compound	symmetry	system	functional	remark	result	experiment
cuprokalininite (copper thiochromite)	-	-	r2SCAN meta-GGA	without LO-TO splitting	top optical phonon 384 cm-1	-
Ba3SiO	Pnma	-	HSE06 + SOC	-	undoped carriers of each sign (300 K) 1.5e+14 per cm³; undoped carriers of each sign (600 K) 1.8e+17 per cm³; undoped carriers of each sign (900 K) 2.8e+18 per cm³	-
AgCuCdSiS4	#82	-	r2SCAN meta-GGA	-	mean linear thermal expansion (100 K) 3.5 ppm/K; mean linear thermal expansion (200 K) 6.8 ppm/K; mean linear thermal expansion (300 K) 8.0 ppm/K; mean linear thermal expansion (400 K) 8.6 ppm/K; mean linear thermal expansion (500 K) 8.8 ppm/K; mean linear thermal expansion (700 K) 9.1 ppm/K	-
tristrontium tungstate	#12	electrons as charge carriers	HSE06 + SOC	-	highest power factor over relaxation time (with a coefficient of at least 100 microvolt per K, 300 K) 12 ×10¹⁰ W/(m K² s)	-
CaYPt2	#123	-	r2SCAN meta-GGA	-	phonon energy below which half of the resistivity at 77 K lies 7.5 meV	-
RbAuBr3	#12	p-type transport	HSE06 + SOC	-	Seebeck coefficient at 300 K (doping 1e+18 per cm³) 461 μV/K; Seebeck coefficient at 300 K (doping 1e+19 per cm³) 271 μV/K; Seebeck coefficient at 300 K (doping 1e+20 per cm³) 124 μV/K; Seebeck coefficient at 300 K (doping 1e+21 per cm³) 35 μV/K	-
Ba5Os3O15Cl	P63cm	at 600 K	r2SCAN meta-GGA	-	median free path (heat carriers) 5.7 nm; median speed (heat carriers) 1.7 km/s; median lifetime (heat carriers) 3.3 ps	-
K3CeY2Se6	#12	at a temperature of 300 K	r2SCAN+rVV10	-	median free path (heat carriers) 19 nm; median speed (heat carriers) 1.8 km/s; median lifetime (heat carriers) 11 ps	-
BaAgAlF6	#149	p-type transport	HSE06 + SOC	The holes are so heavy that they may hop rather than move in bands, which the calculation assumes	Seebeck coefficient at 300 K (doping 1e+18 per cm³) 810 μV/K; Seebeck coefficient at 300 K (doping 1e+19 per cm³) 612 μV/K; Seebeck coefficient at 300 K (doping 1e+20 per cm³) 414 μV/K; Seebeck coefficient at 300 K (doping 1e+21 per cm³) 216 μV/K	-
ordered Sr0.75Ca0.25Se	#65	-	r2SCAN+rVV10	-	volume 29.2 Å³/atom	-
AgBiO2	#11	electrons as charge carriers	r2SCAN + SOC	-	highest power factor over relaxation time (with a coefficient of at least 100 microvolt per K, 300 K) 2.9 ×10¹⁰ W/(m K² s); highest power factor over relaxation time (with a coefficient of at least 100 microvolt per K, 600 K) 7.9 ×10¹⁰ W/(m K² s); highest power factor over relaxation time (with a coefficient of at least 100 microvolt per K, 900 K) 20 ×10¹⁰ W/(m K² s)	-
orthorhombic molybdenum nickel boride	-	-	r2SCAN meta-GGA	-	superconducting temperature at other mu star (0.10) 0.00 K; superconducting temperature at other mu star (0.16) 0.00 K	-
lutetium scandate	#185	-	HSE06 hybrid DFT	-	electronic permittivity 3.77; refractive index 1.94; birefringence 0.048; reflectance below the gap 0.103; electronic polarisability 7.40 Å³ per formula unit	-
Co3Al3Si4	#229	-	r2SCAN meta-GGA	-	mean phonon frequency (Co) 257 cm-1; mean phonon frequency (Al) 256 cm-1; mean phonon frequency (Si) 293 cm-1	-
zinc cyanamide	#122	XPS N 1s signal, reference: TiN, in space group 225	r2SCAN meta-GGA	-	binding energy from the valence band top 396.95 eV; binding energy shift -0.22 eV; initial state part of the shift -2.12 eV; screening part of the shift 1.89 eV	-
Ba3NbF10	#63	at a temperature of 300 K	r2SCAN meta-GGA	-	cubic forces at classical thermal displacements percent of harmonic 18; four phonon percent of heat carrying phonons scattering 16; tunnelling percent of conductivity 28	-
CaSnS3	#148	at a temperature of 600 K	r2SCAN meta-GGA	-	lattice thermal conductivity 1.9 W/(m K); isotopically pure lattice thermal conductivity 2.0 W/(m K); lattice thermal conductivity in 100 nm grains 1.5 W/(m K); lattice thermal diffusivity 1.2 mm²/s; isochoric heat capacity 1.69 MJ/(m³ K); heat capacity weighted anharmonic linewidth percent of frequency 5.0	-
barium hexafluorogermanate	#166	-	r2SCAN meta-GGA	-	energy above hull 0.0 meV/atom; cohesive energy 4.77 eV/atom; density 4.87 g/cm³	density 4.56 g/cm³
CAS2	#4	-	r2SCAN meta-GGA	-	electronic permittivity 2.48; ionic permittivity 3.49; refractive index 1.58; birefringence 0.034; reflectance below the gap 0.050; electronic polarisability 13.5 Å³ per formula unit	refractive index 1.581 (svyatoslavite, at 589 nm, greatest principal value); CaAl2Si2O8 (anorthite, P-1): size of the birefringence 0.013 (single crystal, at 589 nm)
InGa2N3	#36	-	r2SCAN meta-GGA	-	vibrational free energy (50 K) 72 meV/atom; vibrational free energy (100 K) 71 meV/atom; vibrational free energy (200 K) 63 meV/atom; vibrational free energy (298 K) 47 meV/atom; vibrational free energy (600 K) -34 meV/atom; vibrational free energy (1000 K) -196 meV/atom	-
Ba4B2ON4	Cmce	-	r2SCAN meta-GGA	-	energy of formation -1.50 eV/atom	-
ZnMoN2	P63/mmc	-	r2SCAN meta-GGA	-	energy above hull 22 meV/atom; cohesive energy 4.59 eV/atom; density 8.05 g/cm³	-
Li4(OH)3Br	#11	electrons as charge carriers	r2SCAN + SOC	-	Seebeck coefficient at 900 K (doping 1e+18 per cm³) -561 μV/K; Seebeck coefficient at 900 K (doping 1e+19 per cm³) -364 μV/K; Seebeck coefficient at 900 K (doping 1e+20 per cm³) -178 μV/K	-
RuSi4P4	#1	-	r2SCAN meta-GGA	signs depend on the cell's orientation	piezoelectric stress coefficient (e21) 0.03 C/m²; piezoelectric stress coefficient (e22) 0.15 C/m²; piezoelectric stress coefficient (e23) 0.14 C/m²; piezoelectric stress coefficient (e24) 0.02 C/m²; piezoelectric stress coefficient (e25) 0.00 C/m²; piezoelectric stress coefficient (e26) 0.04 C/m²	-